Simulation summary

Within GFN1-xTB (tight binding), zinc-blende SiGe (F-43m) (+3.6% shear strain between [110] and [001]) is found to have a calculated Eg (direct) of 1.698 eV.